Computed values

GW (G0W0 from r2SCAN) run on Zr2ZnAg2F14 in C2/m finished: computed VBM–CBM gap = 2.90 eV
DFT (r2SCAN) run on EuLiPS4 in I41/acd finished: principal EFG component Vzz at the Li site = -0.019 ×10²¹ V/m², EFG asymmetry (Li) = 0.26, absolute value of the nuclear quadrupole coupling constant of lithium = 0.019 MHz, Li NQR frequency ν_NQR (highest line) = 0.009 MHz, principal EFG component Vzz at the P site = 0.44 ×10²¹ V/m², EFG asymmetry (P) = 0.76